First-principles data

1. V5Ru4Pt in P4/mmm: r2SCAN states at the Fermi level 0.86 per eV per atom
2. C6H16N2O6P2Pb in C2/c: r2SCAN+rVV10 electrons per atom (filled shells, Pb 6p) 1.0, band centre from the valence band top (filled shells, Pb 6p) -2.93 eV, electrons per atom (filled shells, C 2p) 3.1, band centre from the valence band top (filled shells, C 2p) -5.23 eV, electrons per atom (filled shells, P 3p) 1.3, band centre from the valence band top (filled shells, P 3p) -5.75 eV
3. K2LaTe4U in P2/m: r2SCAN+rVV10 formation energy -1.50 eV per atom
4. IrNi2Zn in Cm: r2SCAN resistivity times mean free path along worst axis 19.3 ×10⁻¹⁶ Ω m²
5. AlF5Tl2 in Cmcm: HSE06 calculated band gap 4.91 eV
6. URuSb2 in P4/nmm: r2SCAN states at Fermi level with spin-orbit coupling 0.72 per eV per atom
7. TaNbPd2B2 in Amm2: r2SCAN mean interband ε2 from 800 to 2500 nm 29
8. Ac2AgS4Tl in Cmcm: r2SCAN+rVV10 volume 28.7 Å³ per atom